{"compound": "free-standing (001)-cut membrane of rutile-structured TiO2 (P42/mnm) comprising 10 cationic layers", "system": "2×2 surface unit cell, area 84 Å², HF adsorbed on both sides, 8 on each", "method": "r²SCAN on r²SCAN+rVV10 geometries", "remark": "not checked against measurements", "surface energy (mean of both faces, relative to the crystal and free HF at 0 K) [J/m²]": -1.09, "energy change from the bare film (per HF taken up, negative if favorable) [eV]": -1.658}